Calculated properties

Task: estimate the RPBE//rev-vdW-DF2 result for the reaction Mo((CH3)3CN)2(N(CH3)2)2* → Mo((CH3)3CN)2(N(CH3)2)* + N(CH3)2* on Mo(321) precovered with 3.0 N(CH3)2 per nm² (1.67 nm² surface supercell) (remark: it binds differently on the clean surface).
Answer: energy of the transition state less that on the clean surface, both relative to the gas 6.79 eV

Q: What does r²SCAN+rVV10//rev-vdW-DF2 give for the reaction Mo(CO)6* → Mo(CO)5* + CO* on Si-terminated tetragonal MoSi2(112) precovered with 4.8 H per nm² (1.65 nm² cell) (remark: the same calculation in rev-vdW-DF2 missed its lab check on clean surfaces' barriers; it binds differently on the clean surface)?
A: The energy of the transition state less that on the clean surface, both relative to the gas is 0.09 eV.